## gas-phase reaction Si(nPr)4 → Si(nPr)3 + nPr
a collision-limit estimate on ωB97M(2)//PBE0-D3(BJ) results
remark: not checked against measurements
common logarithm of an upper bound on the high-pressure-limit rate constant in s⁻¹ at 200 °C: -20.5
common logarithm of an upper bound on the high-pressure-limit rate constant in s⁻¹ at 300 °C: -13.2
common logarithm of an upper bound on the high-pressure-limit rate constant in s⁻¹ at 400 °C: -8.1

## gas-phase reaction InMe2(NCO) → InMe2 + NCO
a collision-limit estimate on CCSD(T)//PBE0-D3(BJ) results
remark: not checked against measurements
common logarithm of an upper bound on the high-pressure-limit rate constant in s⁻¹ at 200 °C: -26.6
common logarithm of an upper bound on the high-pressure-limit rate constant in s⁻¹ at 300 °C: -18.7
common logarithm of an upper bound on the high-pressure-limit rate constant in s⁻¹ at 400 °C: -13.2